First-principles data

CHGNet 0.3.0 (machine-learned potential) predicts that monoclinic Cs2K2Cd4AsP3 (Cm) (pressurized to 2 GPa) has an atomic volume of 29.1 A^3/atom.
GGA-PBEsol gives rhombohedral BeCdZn2S4 (R3m) (-1.5% (0001) biaxial strain) a lowest zone-center optical phonon frequency (negative if imaginary) of 40.67 1/cm, an average high-frequency dielectric constant of 6.073, a polarization-averaged long-wavelength refractive index of 2.464 and a birefringence (ne − no) of 0.085.
rVV10 predicts that monoclinic Sn2TaSe4Te2 (C2/m) (+1% (001) biaxial strain) (remark: without LO-TO splitting) has a highest optical phonon frequency at Γ of 192 1/cm.
HISS gives hexagonal NbRu3 (P6_3/mmc) (constrained to the WRu3 lattice) a near-Fermi-level density of states (DOS, window half-width ≈ 0.2 eV) of 0.794 states/eV per atom.